1. MnNi2Al4 in R-3m, rhombohedral, neutral missing Mn atom, 28-atom cell: PBEsol density of states within about 0.4 eV of the Fermi energy 0.469 states/eV per atom, DOS spin polarization near EF -37.11 %, net spin magnetic moment per cell 5.346 μ_B, maximum local spin moment 1.878 μ_B
2. Y2VIr3 in R-3m, rhombohedral: PBEsol+DMFT largest paramagnetic-state d-shell local moment at long times 0.233 μ_B, largest instantaneous d-shell magnetic moment 1.836 μ_B, quasiparticle mass enhancement 1.109
3. Li4SSe in P4/mmm, tetragonal, neutral Se self-interstitial, 48-atom cell: DD-RSH-CAM calculated maximum gap around the Fermi energy 4.180 eV, calculated ε(lowest unoccupied) − ε(highest occupied) 4.180 eV
4. PtAg in P-3m1, (0001) surface, 9.5 Å film: PBEsol surface energy σ 1.16 J m⁻²
5. Ba2Pd6AuB in R-3m, rhombohedral, substitutional Ag impurity at the Pd site, 1 in 24: r2SCAN+rVV10 density of states within about 0.4 eV of the Fermi energy 0.272 states/eV per atom
6. Cd3Zn2S3Te2 (010) surface in Cm, monoclinic, 8.3 Å film: vdW-DF2 (remark: doubtful: it includes the strain energy of another functional's geometry) surface energy σ 0.31 J m⁻²
7. Sr3STeSe in P2/m, monoclinic: r²SCAN formation energy -2.25 eV per atom
8. Y2GaTe (001) surface in Cmcm, orthorhombic, 8.2 Å film: LDA density of states within about 0.2 eV of the Fermi energy 0.893 states/eV per atom
9. ZrTi3V8 in P3m1, trigonal, substitutional Ta impurity at the Ti site (next to 1 Ti, 12 V and 3 Zr), 1 in 9: HSE06 density of states within about 0.4 eV of the Fermi energy 1.001 states/eV per atom
10. Hf2TaS4Se2 in P3m1, trigonal: HSE06 density of states within about 0.4 eV of the Fermi energy 0.215 states/eV per atom
11. MoPd5 in Cmmm, orthorhombic: PBEsol (remark: without LO-TO splitting) maximum zone-center phonon frequency (no LO-TO splitting) 225 cm^-1
12. Mg3BN3 in P4/mmm, tetragonal, substitutional Ag impurity at the Mg site (4-fold site), 1 in 24: r2SCAN+rVV10 net spin magnetic moment per cell 0.926 μ_B, maximum local spin moment 0.271 μ_B